DFT results

When monoclinic V₂GaInO₈ in C2/m, monoclinic is calculated with HSE06 (remark: doubtful: it includes the strain energy of another functional's geometry), the enthalpy of mixing ΔH_mix from the Cmcm end members InVO₄ and GaVO₄ is -0.389 meV/atom.